First-principles data

When an O atom (of a hydroxyl; neighbours Ga at 1.87 Å (which has 4 O), Zn at 2.10 Å (5 O); H at 0.985 Å; 0.98 Å from the defect) at interstitial H (charge +1; as a hydroxyl; nearest metals Ga at 2.4 Å, Ga at 2.8 Å, Ga at 2.8 Å, Zn at 2.8 Å and Ga at 2.9 Å) in a-InGaZnO (In:Ga:Zn = 1:2:1) (1 eV line broadening, absolute energy scale set by the measured peak of ZnO) is calculated with r²SCAN with a full core hole (remark: not checked against measurements; a learned potential made the glass; includes a lasting rearrangement of the glass), the peak cross-section of the O K-edge absorption (the only peak) is 1.16 Mb.